Simulation summary

According to hybrid DFT (HSE06), cubic Au3NaTe4Zr (P-43m, no. 215) has a calculated min. direct gap of 1.671 eV.